Computed values

When the reaction Rh(Cp)* + H* → Rh* + CpH* on Si-terminated MnP-type RhSi(011) (axes b < a < c) is calculated with harmonic transition-state theory on RPBE//rev-vdW-DF2 (remark: the path may rise further; only an estimate, as no saddle converged), the log10 k_fwd (s⁻¹ per site, unit coverages) at 200 °C is -13.9, the log10 k_fwd (s⁻¹ per site, unit coverages) at 300 °C is -9.3, the log10 k_fwd (s⁻¹ per site, unit coverages) at 400 °C is -6.1 and the log10(k_rev/s⁻¹) at 300 °C, per site at unit coverages is 3.7.